Computed values

- Ni2CoGa [I4/mmm]: r²SCAN magnetic moment per atom 0.56 μB per atom
- tetragonal CdBeCrF4 [#85]: r²SCAN+U density 3.44 g cm⁻³, energy above the convex hull of competing phases 140 meV per atom
- monoclinic BaReO3Cl3 [#9]: r²SCAN+rVV10 density 4.60 g cm⁻³, energy above the convex hull of competing phases 17 meV per atom, cohesive energy (E_coh) 4.89 eV per atom
- tetragonal Mg2Zr7Pt [#99]: r²SCAN magnetic moment per atom 0.00 μB per atom